First-principles data

Compound	Space group	Case	Theory	Remark	Result
Y4OsBr4	C2/c	substitutional Co impurity at the Os site (Co_Os), 1 in every 4 substituted	PBEsol	-	energy of substitution 1.2 eV
ScInTe3	Cmc2_1	-	r2SCAN	-	electron effective mass 0.48 m0
Sc5NO5	C2/m	(100) surface, 14.0 Å film	PBEsol	-	workfunction 2.1 eV
SrAuSbSe3	P2_1/m	-	r2SCAN+rVV10	-	D(E) averaged from about 0.4 eV below to about 0.4 eV above EF 0.083 states/eV per atom
chalcopyrite As₂SnZn	I4̄2d, #122	Re on the Sn site, on 1 of 8 sublattice sites	PBEsol	-	energy of substitution 2.6 eV
Fr2ZnTe2	C2/c	substitutional As impurity at the Te site (As_Te), 1 in every 12 substituted	r2SCAN	-	total spin moment per cell 1 Bohr magnetons; maximum spin magnetic moment on a single atom 0.420 Bohr magnetons
CdGa2HfO6(10-10) slab	P-3m1	d_slab = 8.9 Å	HSEsol	-	calculated Eg^dir 2.802 eV
Ti3MoCo2Ge3	Amm2	-	HSE06	-	D(E) averaged from about 0.4 eV below to about 0.4 eV above EF 0.373 states/eV per atom
Ta3Ru2Al(110) slab	P4/mmm	d_slab = 6.3 Å	r2SCAN+SOC	doubtful: it includes the strain energy of another functional's geometry	surface formation energy 2.3 J/m2
PtAu3	C2/m	neutral H interstitial, 32-atom cell, Pt-rich	PET-OMat-S (machine-learned potential)	-	formation enthalpy 0.4 eV
Nb4PdPt3Ge4	Pm	-	r2SCAN	-	ρ 11.72 g cm⁻³; mean nearest-neighbour distance 2.533 Å; unit-cell edge length a 6.530 Å; length of lattice vector b 3.883 Å; unit-cell edge length c 7.564 Å; β (conventional cell) 90.32 °
IrO2	Pa-3	Se substituting for Ir, 1 in 16	HSE06	-	D(E) averaged from about 0.4 eV below to about 0.4 eV above EF 0.437 states/eV per atom
CaPt3Si	I4mm	-	r2SCAN	-	volume 18 Å^3/atom
YRh4Ga6	P-6m2	substitutional Pt impurity at the Rh site (Pt_Rh) (9-fold site), 1 in every 12 substituted	HSE06	-	D(E) averaged from about 0.4 eV below to about 0.4 eV above EF 0.295 states/eV per atom
Ga3Al2P2As3	Cm	substitutional Pb impurity at the Al site (Pb_Al) (site 2 of 2), 1 in every 6 substituted	HSE06	-	calculated widest gap in the density of states around EF 1.366 eV; calculated E_gap (HOMO-LUMO) 0.000 eV
VPdNi4	F-43m	-	r2SCAN	-	volume 12 Å^3/atom